Calculated properties

DFT (r2SCAN) gives Mg2CdZnS2O2 in No. 6 (remark: doubtful: it includes the strain energy of another functional's geometry) an enthalpy of mixing ΔH_mix from the Pm end members Mg2CdZnO4 and Mg2CdZnS4 of 51.61 meV per atom.